GaZn5Ag4 (space group P4/mmm) by r²SCAN → Ag 4d PDOS per atom integrated over occupied states 9.9, centre of gravity of the occupied Ag 4d states with respect to the Fermi energy -5.45 eV, Zn 3d PDOS per atom integrated over occupied states 10, centre of gravity of the occupied Zn 3d states with respect to the Fermi energy -7.91 eV, Ga 4s PDOS per atom integrated over occupied states 1.4, centre of gravity of the occupied Ga 4s states with respect to the Fermi energy -6.27 eV
Fr2NaRh3F12 (space group R-3m) by r²SCAN → Rh 4d PDOS per atom integrated over occupied states 7.0, band center ε_4d − E_VBM of occupied Rh states -2.09 eV, F 2p PDOS per atom integrated over occupied states 5.6, band center ε_2p − E_VBM of occupied F states -4.36 eV
Hf2Te3 (space group C2/m) by r2SCAN+rVV10 → Hf 5d PDOS per atom integrated over occupied states 3.1, centre of gravity of the occupied Hf 5d states with respect to the Fermi energy -3.10 eV, Te 5s PDOS per atom integrated over occupied states 1.7, centre of gravity of the occupied Te 5s states with respect to the Fermi energy -12.20 eV, Te 5p PDOS per atom integrated over occupied states 4.4, centre of gravity of the occupied Te 5p states with respect to the Fermi energy -3.89 eV
NaIn (space group Fd-3m) by r²SCAN → In 5s PDOS per atom integrated over occupied states 1.2, centre of gravity of the occupied In 5s states with respect to the Fermi energy -5.86 eV, In 5p PDOS per atom integrated over occupied states 2.4, centre of gravity of the occupied In 5p states with respect to the Fermi energy -2.53 eV
Au2RuY3 (space group P4/mmm) by r²SCAN → Y 4d PDOS per atom integrated over occupied states 2.1, centre of gravity of the occupied Y 4d states with respect to the Fermi energy -2.39 eV, Ru 4d PDOS per atom integrated over occupied states 7.5, centre of gravity of the occupied Ru 4d states with respect to the Fermi energy -1.77 eV, Au 5d PDOS per atom integrated over occupied states 9.6, centre of gravity of the occupied Au 5d states with respect to the Fermi energy -5.12 eV
CuSmCaO3Cl (space group P4/nmm) by r2SCAN+U → Sm 5d PDOS per atom integrated over occupied states 1.3, band center ε_5d − E_VBM of occupied Sm states -2.62 eV, Cu 3d PDOS per atom integrated over occupied states 9.2, band center ε_3d − E_VBM of occupied Cu states -3.75 eV, O 2p PDOS per atom integrated over occupied states 5.1, band center ε_2p − E_VBM of occupied O states -2.25 eV
Sn3Ir2NiScLa2 (space group Amm2) by r²SCAN → Sn 5p PDOS per atom integrated over occupied states 2.8, centre of gravity of the occupied Sn 5p states with respect to the Fermi energy -3.06 eV
Rb2TlNiF6 (space group R-3) by r2SCAN+U → Ni 3d PDOS per atom integrated over occupied states 8.1, band center ε_3d − E_VBM of occupied Ni states -2.88 eV, F 2p PDOS per atom integrated over occupied states 5.7, band center ε_2p − E_VBM of occupied F states -3.90 eV